First-principles data

- adsorbed MoO<sub>2</sub>Cl<sub>2</sub> on Si(111):OH with every surface Si site bearing one OH, adsorbed as the whole molecule, 0.87 per square nanometre: r2SCAN+rVV10 (remark: not checked against measurements; the gap nearly closes, so it's sensitive to the cell and method; an idealized termination; at best metastable, as a reacted form is lower in r2SCAN+rVV10) E<sub>slab</sub>+ads − E<sub>slab</sub> − E<sub>ads</sub>,free -0.97 eV
- HfO<sub>2</sub>:Gd (Pca2₁, 6.25% cation-site substitution, 1.56% of O sites vacant for charge balance), -2% biaxial strain relative to the polar phase's (001) plane, lowest-energy orientation for this phase, one Hf<sub>30</sub>Gd<sub>2</sub>O<sub>63</sub> SQS cell: DFT-LDA (remark: not checked against measurements; 4f levels left out) calculated electronic band gap (counting any defect levels) 3.40 eV
- CH<sub>3</sub>C(CH<sub>2</sub>)CH<sub>3</sub> adsorbed on the Al-terminated Ni<sub>2</sub>Al<sub>3</sub>(10-11) surface: rev-vdW-DF2 (remark: this method missed its lab check on binding energies) free energy of adsorption with harmonic vibrational contributions at 200 °C and 10 Pa -0.19 eV, free energy of adsorption with harmonic vibrational contributions at 300 °C and 10 Pa 0.08 eV, free energy of adsorption with harmonic vibrational contributions at 400 °C and 10 Pa 0.35 eV
- O vacancy with added N near the interface of monoclinic HfO<sub>2</sub>(001) on amorphous SiO<sub>2</sub>, interface 1, 5.9 Å deep in the monoclinic HfO<sub>2</sub>: HSE06 hybrid DFT (remark: one site in one model) total spin moment in charge state +4 1 μ_B, d(N–O), shortest bond of the N atom, q = +4 1.333 Å, q<sub>IAO</sub>(N), charge state +4 0.08 e, maximum on-site spin moment from Hirshfeld partitioning, on N, charge state +4 0.47 μ_B
- magnesium zinc oxide MgZnO<sub>2</sub> (space group Pmc2<sub>1</sub>), Ar at an interstitial site, alloy with ordered site occupancies: r2SCAN meta-GGA (remark: the guest may have taken a host atom's site) net atomic charge of Ar from Bader analysis, defect charge state +2 -0.04 e
- added chlorine atom in amorphous Ru<sub>80</sub>P<sub>20</sub>, mean over sampled cells, zero-point vibrations neglected: r2SCAN meta-GGA (remark: not checked against measurements; a most stable site has a host atom moved to another place, and a lower one may have been missed; a site's energy may be too low, if the glass itself settled; for H in metallic glasses such barriers are mostly above the measured ones; a learned potential made the glass) energy barrier to diffusion E<sub>diff</sub> 2.36 eV
- bare Mo(110) slab, Al atom (in C2H6Al; bonded to 2 C, and to 3 Mo of the surface) of the adsorbed product of the step AlHMe2 → AlMe2* + H*, areal coverage of 0.89 per square nanometer: r2SCAN+rVV10 (remark: the product may have lower forms) distance from Al to its nearest bonded C neighbour 1.96 Å, max. Al-C bond distance 2.09 Å, shortest Al(adsorbate)–Mo(surface) bond length 2.69 Å, longest Al–Mo bond length to the surface 2.79 Å, vertical position with respect to the top non-H surface atom prior to adsorption 2.2 Å
- clean InAs(110), reaction In(CH3)3(g) → In(CH3)2* + CH3* (dissociative adsorption; In(CH3)2 goes to the As atom and CH3 to the In atom) at two bonded surface atoms (bare In and bare As), 1.57 nm² cell: ωB97M-V//r2SCAN+rVV10 (remark: not checked against measurements) adsorption energy before reaction, E(adsorbed) − E(separated) -1.21 eV, reaction energy ΔE, separated reactants → product -1.58 eV
- gas-phase ligand exchange ScCp2Cl + Si2H6 → ScHCp2 + SiH3SiH2Cl: ωB97X-D3(BJ) reacting Sc-Cl bond length in reactant 1 2.37 Å, Sc–Cl Mayer bond order in the first reactant (reacting bond) 1.00, Hirshfeld partial charge on the Sc atom of the first reactant 0.44 e, Si–H bond length (reacting bond, second reactant) 1.49 Å, MBO of the reacting Si–H bond in reactant 2 0.95, Si Hirshfeld charge (reaction site, second reactant) 0.2 e
- clean monoclinic ZrO<sub>2</sub>(-111) surface, band of the Hf-Cl stretch of Cl bonded to Hf (one mode per cell) at the reacting site after the step HfCl4 → HfCl3* + Cl*, 1.3 nm² surface cell: r2SCAN+rVV10 (remark: not checked against measurements; the product may have lower forms; less sure, as it couples to atoms that were held) out-of-plane IR intensity per cell 28 km/mol
- bixbyite In<sub>2</sub>O<sub>3</sub>, O-Zr pair (O<sub>i</sub>–Zr<sub>In</sub>), charge 0, spin 1/2, on the In site with 6 O at a mean 2.19 Å, about C1 symmetry, nucleus: In with 6 O at 2.13 to 2.27 Å, 3.11 Å from the atom with the most spin: r2SCAN on HSE06 geometries (remark: this charge is never the stable one; the isotropic part lacks core polarization) isotropic hyperfine coupling constant a<sub>iso</sub> for ¹¹⁵In -50.0 MHz, axial component of the ¹¹⁵In hyperfine tensor, (A∥ − a<sub>iso</sub>)/2 -1.35 MHz
- HfO2 (space group Pca21), La on Hf's site, charge 0, spin 1/2, about C1 symmetry, nucleus: Hf with 7 O at 2.03 to 2.27 Å, 4.01 Å from the atom with the most spin: PBEsol on HSE06 geometries (remark: a lower, rearranged state exists; the electron may be partly the host's own) integrated spin magnetization in the atom's Voronoi volume 0.008 electrons
- SiO<sub>2</sub>/GaN stack with interfaces on the polar GaN faces, Si atom (bonded to 1 H at 1.48 Å and 3 O at 1.62 to 1.63 Å; 2.6 Å from the defect's centre; 2.3 Å into the amorphous SiO2 from the interface at the Ga face (0001) of GaN) at an O vacancy (charge +2; 2.5 Å into the amorphous SiO2 from the interface at the Ga face (0001) of GaN) in a stack: HSE06 ΔSCF (remark: atoms' shifts narrowly missed their lab check; one small model of the interface; a bond of the stack has broken; this charge may be bound only by the small cell; the frozen core made Si's shifts 12% too large in test molecules) Si 2p CLS vs. the same atom with the defect absent 0.36 eV
- IrAl intermetallic (space group Pm-3m), vacancy-mediated migration of Pt, substitutional on the Al site, paired with V_Al: RPBE on r2SCAN geometries (remark: the same calculation in r2SCAN missed its lab check; may not be converged with the cell's size; an upper bound) extrinsic diffusion activation energy (fixed vacancy concentration) 2.65 eV
- amorphous In-Ga-Zn oxide (In:Ga:Zn = 2:1:2), O atom (neighbours Zn at 1.88 Å (which has 4 O), Zn at 1.93 Å (3 O), In at 2.03 Å (5 O); 2.92 Å from the defect) at an O vacancy holding one H (charge -1; as H on metal; the missing O was bonded to 2 In and 2 Zn; nearest metals In at 2.0 Å, Zn at 2.0 Å, In at 2.1 Å, Zn at 2.3 Å and Ga at 3.4 Å): HSE06 ΔSCF on r2SCAN geometries (remark: not checked against measurements; a learned potential made the glass; it may ionize in a larger cell; metals trap two of the electrons, and in HSE06 such forms are almost never as stable as charge +1; without the cell's charged background, about 0.2 eV higher per unit of positive charge) oxygen 1s core-level binding energy minus its mean value in the film without defects -0.78 eV
- Se-doped wurtzite ZnO (8.33% anion substitution), mechanically free, Zn<sub>48</sub>O<sub>44</sub>Se<sub>4</sub> cell, lowest of the unconstrained pathways found for reversing the polarization of 48 formula units: r2SCAN meta-GGA (remark: not checked against measurements) transition-state energy for polarization switching, relative to the initial polar state 61.7 meV per formula unit
- SnO2 (P42/mnm) with Mn on 4.17% of the Sn sites (1.1×10²¹ cm⁻³), periodic array of neutral dopants, at the undoped r2SCAN lattice, no spin-orbit coupling: r2SCAN meta-GGA (remark: not checked against measurements) centroid of the majority-spin Mn d resonance in the valence band relative to E<sub>VBM</sub> -0.39 eV, bottom of the majority-spin Mn d level in the valence band (above the valence band edge) -0.51 eV, top of the majority-spin Mn-d-derived valence-band states above the valence band maximum -0.33 eV, majority-spin Mn d-level occupancy in the VB 100 %, share on Mn of the majority-spin Mn d level in the valence band 28 %
- product complex of Sc(N(CH<sub>3</sub>)<sub>2</sub>)3 + HI → Sc(N(CH<sub>3</sub>)<sub>2</sub>)2I + HN(CH<sub>3</sub>)<sub>2</sub> (gas-phase protolysis), S = 0: ωB97M-V//ωB97X-D3(BJ) (remark: not checked against measurements) enthalpy relative to the separated reactants at 298 K -259.6 kJ mol⁻¹
- interstitial O near the interface of HfO2/SiO2 on Si0.75Ge0.25(001) strained to Si, 0.9 Å into the amorphous SiO2 from interface 1, the upper (001) face of Si0.75Ge0.25 against SiO2, bonded to 2 Si at charge 0, bonded to 2 Si at charge -2: r2SCAN meta-GGA (remark: one site in one model; one charge is only metastable; its rebonding leaves an atom further out short of a bond; the defect moves or rebonds away from this site; not converged with the cell's size; its depth differs with its charge; the same calculation in HSE06 missed its lab check) 0/-2 CTL relative to the Si<sub>0.75</sub>Ge<sub>0.25</sub> VBM -0.64 eV, -1/-2 CTL relative to the Si<sub>0.75</sub>Ge<sub>0.25</sub> VBM -1.72 eV
- Si<sub>4</sub>O<sub>5</sub>N<sub>2</sub> on (001) silicon, Si atom (bonded to 2 N at 1.84 to 1.85 Å and 2 Si at 2.35 to 2.54 Å; 1.5 Å from the defect's centre; 1.4 Å into the amorphous Si4O5N2 from the interface) at an N vacancy (charge +1; 1.6 Å into the amorphous Si4O5N2 from the interface) in a stack: HSE06 ΔSCF (remark: atoms' shifts narrowly missed their lab check; one small model of the interface; the frozen core made Si's shifts 12% too large in test molecules; includes this model's interface dipole) Si 2p binding energy minus its mean over interior atoms of the silicon without the defect 2.57 eV
- crystalline BP (F-43m) containing 3.12 Si_P impurities per hundred P sites (1.3×10²¹ cm⁻³), neutral dopants arranged periodically, fixed undoped r2SCAN cell, without spin-orbit interaction: LAK on r2SCAN geometries (remark: the same calculation in HSE06 missed its lab check) plasma effective mass of holes (undoped host, rigid bands, same carrier density) 0.419 m0, unscreened plasmon energy of the undoped host at matched hole density in the rigid-band approximation (RBA) 2.10 eV
- a shorted capacitor of wurtzite AlN (0001) between Pt(111) electrodes, 8 cation planes thick, fcc Pt strained to fit the film, abrupt single-domain model, with 1/3 N added for each outermost cation at its top interface, at the bottom electrode: r2SCAN+rVV10 (remark: this method missed its lab check; an electrode reconstructed; includes any change in the interface's bonding) n-type Schottky barrier for P away from the electrode relative to P toward it -0.04 eV, effective screening length λ<sub>eff</sub> -0.001 Å
- abstraction TS for GaF<sub>3</sub>(g) + GeH<sub>3</sub>(g) → GaF<sub>2</sub>(g) + GeH<sub>3</sub>F(g), reaction path with 2S+1 = 2: ωB97X-D3(BJ) absolute value of the imaginary frequency 178 cm⁻¹, d(Ga–Ge) of the additional bond between the reactants 2.69 Å, Mayer bond order of the extra gallium–germanium bond connecting the two reactant fragments 0.53, q<sub>Hirshfeld</sub> (first reactant fragment) -0.23 e, net spin population on the first reactant fragment 0.63
- an N dangling bond (backed by two Si) near the interface of Si3N4 on the polar faces of GaN, 4.6 Å into the amorphous Si3N4 from interface 2, the N face, (000-1), of GaN against Si3N4: r2SCAN meta-GGA (remark: one site in one model; the glass itself may hold the carrier; the same calculation in HSE06 missed its lab check) 0/-1 CTL relative to the GaN VBM 0.82 eV
- amorphous In-Ga-Zn-O (In:Ga:Zn = 10:1:1), O atom (bonded to 3 In and 1 Zn; 3.29 Å from the defect) at an O vacancy holding one H (charge -1; as H on metal; the missing O was bonded to 4 In; nearest metals In at 2.0 Å, In at 2.5 Å, In at 2.5 Å, Ga at 2.7 Å and In at 3.2 Å): r2SCAN meta-GGA (remark: such values missed their lab check; a learned potential made the glass; it may ionize in a larger cell; metals trap two of the electrons, and in HSE06 such forms are almost never as stable as charge +1; includes a lasting rearrangement of the glass; the sign means little, as η is near 1) ¹⁷O quadrupolar coupling constant C_Q -2.06 MHz, EFG tensor asymmetry 0.93
- NH<sub>2</sub>/NH-terminated β-Si<sub>3</sub>N<sub>4</sub>(0001) (6.0 NH<sub>2</sub> nm⁻², 6.0 NH nm⁻²), band of the free N-H stretch of hydrogen-bonded NH2 bonded to Hf and Si (the higher in wavenumber of 2 such; one mode per cell) at the reacting site before the step N-H* + N-Hf(NH2)3* → (N)2Hf(NH2)2* + NH3 (earlier: HfCl4 binds at N-H and loses Cl as HCl, then NH3 replaces the grafted group's Cl with NH2, releasing HCl (three times)), 1.5 nm² surface cell: r2SCAN+rVV10 (remark: such values missed their lab check in r2SCAN+rVV10; rough for a hydrogen-bonded group) anharmonic vibrational frequency in the Morse approximation 3397 cm⁻¹
- Hf<sub>0.5</sub>Zr<sub>0.5</sub>O<sub>2</sub>:Er (Pca2₁, 6.25% cation-site substitution, 1.56% of O sites vacant for charge balance), (001) film biaxially strained by -2%, one Hf<sub>15</sub>Zr<sub>15</sub>Er<sub>2</sub>O<sub>63</sub> SQS, P reversal in 32 f.u., lowest path found, path unconstrained: HSE06 on r2SCAN+rVV10 geometries (remark: not checked against measurements; the path passes a structure below both polar states) transition-state energy for polarization switching, relative to the initial polar state 31.1 meV per formula unit
- amorphous indium-gallium oxide (2:1 In:Ga), O atom (bonded to 3 In and 1 Ga; 2.94 Å from the defect) at an O vacancy holding one H (charge +1; as H on metal; the missing O was bonded to 4 In; nearest metals In at 2.1 Å, In at 2.1 Å, In at 2.4 Å, In at 2.5 Å and Ga at 3.4 Å): r2SCAN meta-GGA (remark: such values missed their lab check; a learned potential made the glass) ¹⁷O quadrupolar coupling constant C_Q 3.28 MHz, EFG tensor asymmetry 0.53
- amorphous InGaZnO<sub>4</sub> with 6.9 OH/nm², band of the Si-H stretch of SiH2 bonded to two O (2 modes per cell) at the reacting site after the step O-SiH2(NHtBu)* + H2O → O-SiH2(OH)* + tBuNH2 (earlier: SiH2(NHtBu)2 binds at O-H and loses NHtBu as tBuNH2), 1.2 nm² surface cell: rev-vdW-DF2 (remark: one small patch, and a learned potential made the glass; the product may have lower forms) average length of the bonds undergoing the stretching vibration 1.491 Å
- amorphous gallium-zinc oxide (2:1 Ga:Zn), Ga atom (neighbours O at 1.84, 1.85 and 1.91 Å; H at 1.57 Å; nearest metal Zn at 2.96 Å; 1.57 Å from the defect) at interstitial H (charge -1; as H on metal; nearest metals Ga at 1.6 Å, Ga at 2.7 Å, Zn at 2.8 Å, Zn at 3.0 Å and Ga at 3.0 Å): LAK ΔSCF on r2SCAN geometries (remark: not checked against measurements; a learned potential made the glass; usually not the lowest form at this charge; includes a lasting rearrangement of the glass; without the cell's charged background, about 0.2 eV higher per unit of positive charge) gallium 2p core-level binding energy minus its mean value in the film without defects -0.42 eV
- amorphous Ga-Zn oxide (Ga:Zn = 1:1), O atom (bonded to 1 Ga and 3 Zn; 2.95 Å from the defect) at an O vacancy holding one H (charge +1; as H on metal; the missing O was bonded to 2 Ga and 1 Zn; nearest metals Zn at 1.9 Å, Ga at 2.0 Å, Ga at 3.1 Å, Zn at 3.3 Å and Zn at 3.5 Å): HSE06 on r2SCAN geometries (remark: such values missed their lab check; a learned potential made the glass) ¹⁷O quadrupolar coupling constant C_Q -2.44 MHz
- mono-H-terminated Ge(111), one H per top-layer Ge, etch step I2(g) → I (on its neighbour I) + I (on the site's own Ge), with the surface's Ge-I parted (the first reaction of I2 near the Ge-Ge back bond of (*Ge)GeI3; once the site has reacted with 2 HI), 1.25 nm² supercell: transition-state theory on r2SCAN+rVV10 (remark: this method missed its lab check on barriers; another bond may react more easily) log10 r (r in s⁻¹ per free site) from the gas phase at 1 Torr, 25 °C -2.4, log10 r (r in s⁻¹ per free site) from the gas phase at 1 Torr, 250 °C -0.2, log10 r (r in s⁻¹ per free site) from the gas phase at 1 Torr, 600 °C 1.1, log10 of the surface reaction rate constant in s⁻¹ at 25 °C, from the adsorbed state -2.3, log10 of the surface reaction rate constant in s⁻¹ at 250 °C, from the adsorbed state 4.3, log10 of the surface reaction rate constant in s⁻¹ at 600 °C, from the adsorbed state 7.8